CuCr₂Se₄ (I4₁/amd, tetragonal), antimony substitutional on copper (Sb_Cu), 1 in 4 by PBEsol (remark: doubtful: the average over energy may be far from the value at the Fermi level itself, and can even change the other way) => density of states within about 0.4 eV of the Fermi level 0.290 states/eV per atom
NbWSSe₃ (P3m1, trigonal) by r2SCAN (remark: doubtful) => density of states within about 0.4 eV of the Fermi level 0.390 states/eV per atom
Si₃CGe₂ (Cm, monoclinic), neutral germanium-on-carbon antisite defect (Ge_C), 30-atom cell by GFN1-xTB (tight binding) => density of states within about 0.4 eV of the Fermi level 0.082 states/eV per atom
β-MoB2 (R-3m) by PBE => density of states within about 0.4 eV of the Fermi level 0.293 states/eV per atom
Rb₂Cd₈As₃P₃ (P2/m, monoclinic) by SCAN (remark: doubtful) => density of states within about 0.4 eV of the Fermi level 0.039 states/eV per atom
Sn2Ge3Si3 (Pm) by r2SCAN => density of states within about 0.4 eV of the Fermi level 0.060 states/eV per atom
TiCrC2 (R-3m), Ta substituting for Ti, 1 in 7 by r2SCAN => density of states within about 0.4 eV of the Fermi level 0.495 states/eV per atom
CuGaTe2 (R3m) by r2SCAN (remark: doubtful: the average over energy may be far from the value at the Fermi level itself, and can even change the other way) => density of states within about 0.4 eV of the Fermi level 0.166 states/eV per atom
CrVO3 (R3c), Mn substituting for V, 1 in 8 by r²SCAN+rVV10 => density of states within about 0.4 eV of the Fermi level 0.244 states/eV per atom, spin polarisation near the Fermi level -100 %, net spin moment of the cell 6 μB, largest spin moment on one atom 3.694 μB
LaAgAl₃ (I4mm, tetragonal), silicon substitutional on aluminum (Si_Al) (5-fold site), 1 in 27 by r2SCAN => density of states within about 0.4 eV of the Fermi level 0.279 states/eV per atom
SnGe₇Si₂ (R3m, rhombohedral), gallium substitutional on silicon (Ga_Si) (next to 4 Ge), 16.7% Ga by LDA => density of states within about 0.4 eV of the Fermi level 0.101 states/eV per atom
TaTi7Si8 (Pmmm), Nb substituting for Ti (site 5 of 5), 1 in 14 by PBEsol => density of states within about 0.4 eV of the Fermi level 0.593 states/eV per atom
MnSe₂ (Pa3̄, cubic), neutral hydrogen in an interstitial position (Hᵢ), 24-atom cell by r2SCAN (remark: not the ground state) => density of states within about 0.4 eV of the Fermi level 0.522 states/eV per atom, spin polarisation near the Fermi level -9.24 %, net spin moment of the cell 22.41 μB, largest spin moment on one atom 3.191 μB
HfTiCO (R3m), neutral Ti-on-Hf antisite, 28-atom cell by PBE => density of states within about 0.4 eV of the Fermi level 0.381 states/eV per atom
spinel CuTi₂S₄, arsenic substitutional on sulfur (As_S), 12.5% As by LDA (remark: doubtful) => density of states within about 0.4 eV of the Fermi level 0.394 states/eV per atom
FePtNi₆ (P4/mmm, tetragonal), gold substitutional on nickel (Au_Ni) (next to 8 Ni and 4 Pt), 8.33% Au by PBEsol => density of states within about 0.4 eV of the Fermi level 1.153 states/eV per atom, spin polarisation near the Fermi level -45.41 %, net spin moment of the cell 12.57 μB, largest spin moment on one atom 2.818 μB